KMgCO3F (P-6m2) by DFT-PBE -> electron effective mass m* 0.53 m₀
TiCoCu2 (Pmmm) by DFT-PBE -> a 2.592 angstrom, unit-cell edge length b 3.941 angstrom, lattice constant c 4.898 angstrom, mass per unit volume 7.762 g/cm3, average nearest-neighbor distance ⟨d_NN⟩ 2.403 angstrom, minimum distance from Co to its nearest neighbors 2.449 angstrom